DFT results

formula, space group, case, method, remark, result
murdochite-type Ni6MnO8, Fm-3m, -, r²SCAN+U, -, theoretical bandgap energy 2.36 eV
Rb3Mg2Cl7, I4/mmm, -, "r²SCAN+U, scaled to measurement", -, Mn²⁺ emission energy (r2SCAN+U) 2.15 eV
Ta2TiZnO8, P2, (021) surface plane, r²SCAN, -, γ_surf 1.28 J m-2
Rh5Ta2Ge, Pbam, -, "r²SCAN, from the Fermi surface", -, average plasma frequency 2.60 eV
GaCdAgTe3, Cm, Zn-for-Ga substitution, "the study of a defect (r²SCAN, against HSE06's band edges)", -, mid-gap defect formation energy in the most favourable chemical-potential limit -0.01 eV
InSc3N2, P63/mmc, (0001) surface plane, r²SCAN, "on the Sc side of (0001), nearest to Sc", ΔE‡_diss from H2(g) (r²SCAN) 0.18 eV; transition-state energy ETS for dissociative adsorption of H2 (r²SCAN) 0.18 eV
Ti3CrCo2, Cmmm, -, r²SCAN+rVV10, -, max. atomic moment 1.52 μB; μ_0M_s 0.30 T; absolute spin polarisation at the Fermi level 12 %; energetic preference for ferromagnetism over the lowest-lying alternative ordering 14 meV per magnetic atom
CdMg2S3, Cmc21, -, "the study of doping limits (r²SCAN, against HSE06's band edges)", -, "Fermi-level limit for hole doping, measured upward from the top of the valence band 0.32 eV; E_CBM − E_pin for n-type doping -0.17 eV; max(n-type doping limit below CBM, p-type doping limit above VBM) 0.32 eV"
Fe9Sc2Th, R-3m, -, r²SCAN, -, shear modulus 62 GPa; Young's modulus 160 GPa
Ga9Pt2Y3, Immm, -, r²SCAN, -, V/N 18.3 Å³/atom
Ca3BN3, P4/mmm, -, QSGW, -, QSGW direct band gap 2.51 eV
Cd15BaO16, Im-3m, -, HSE06, -, V/N 13.5 Å³/atom
ZrCrTe4, P2/m, -, r²SCAN+rVV10, -, D_calc 6.33 g/cm^3; formation energy with respect to competing phases 51 meV per atom; E_coh per atom 3.97 eV per atom; electronic DOS g(EF) 0.38 per eV per atom
ScAsS, Pnma, neutral Sc vacancy, r²SCAN, -, total magnetic moment change ΔM upon vacancy formation 0.00 μB
Os5TaHf4, P4/mmm, (105) surface plane, r²SCAN, -, γ_surf 2.60 J m-2
InPd3Sc4, R-3m, (01-18) surface plane, r²SCAN, -, γ_surf 1.24 J m-2